{"formula": "CdAsP", "sg": "No. 24", "xc": "HSEsol", "calculated band gap [eV]": 1.16}
{"formula": "YFeCo", "sg": "Imma", "xc": "r²SCAN", "calculated band gap [eV]": 0.00}